Formula  Symmetry  Theory  N(EF) [per eV per atom]
ZrMoAl  No. 74  r²SCAN  0.83
Co₂Sn₃  No. 15  r²SCAN  0.33
ScMg₂Ag₃  No. 123  r²SCAN  0.47
ordered HfCoIrGa₀.₅Al₀.₅  No. 115  r²SCAN  0.27
Mg₂GaAl₂  No. 65  r²SCAN  0.35
MgPt  Pm-3m  r²SCAN  0.45
Y₃MnGa₁₂  No. 123  r²SCAN  0.37
Sr2IrP  P21/m  r2SCAN+rVV10  0.28